Calculated properties

| Compound | Symmetry | Method | Result |
|---|---|---|---|
| CsNa4Cl5 | Pmmn | r2SCAN+rVV10 | magnetic moment 0.0 μB/atom |
| monoclinic lithium iron oxide (Li3FeO4) | C2/m | r2SCAN+U | calculated least direct gap 0.85 eV |
| monoclinic rubidium chromium telluride (RbCr5Te8) | C2/m | r²SCAN | largest atomic moment 3.22 μB; magnetisation 0.45 T; size of the spin polarisation at Fermi level 99 %; lead of parallel spins over the best other order 12 meV per magnetic atom |
| hexagonal hafnium rhenium silicide (Hf9Re4Si) | P63/mmc | r²SCAN | volume 19 Å³/atom |
| trigonal Mg4ZnO4(OH)2 | P-3m1 | r2SCAN+rVV10 | volume 9 Å³/atom |
| orthorhombic Ta2Ge2SiTe | Cmcm | the learned potential PET-MAD, at its own relaxed structure and not DFT's | volume in a learned potential, at its own relaxed structure 18.80 Å³ per atom; formation energy in a learned potential, at its own relaxed structures -0.245 eV per atom; energy above rivals in a learned potential, at its own relaxed structures 161 meV per atom |
| SrLaNI2 | Ima2 | r2SCAN+rVV10 | density 5.12 g/cm³; energy above competing phases 46 meV/atom; cohesive energy 4.53 eV/atom |
| TiAuAl | F-43m | r²SCAN | formation energy -0.5 eV/atom |